formula; theory; remark; thermochemical threshold energy at 0 K [eV]
the gas-phase dissociative ionization e⁻ + In(EtCp)Me → InMe⁺ + EtCp + 2 e⁻; PBE0-D3(BJ)//ωB97X-D3(BJ); not checked against measurements; 8.43